Simulation summary

Calculations on the (0001) surface of MoSe2 (P-6m2) (against: water) with band alignment (HSE06, as a correction to r2SCAN+rVV10) yield a CBM energy above the H⁺/H₂ level at pH 7 (HSE06) of 0.15 eV, an E(O₂/H₂O) − EV (HSE06, pH 7) of 0.29 eV and a minimum HSE06 band-edge margin of the lowest-energy surface for straddling the water redox potentials at neutral pH of 0.15 eV.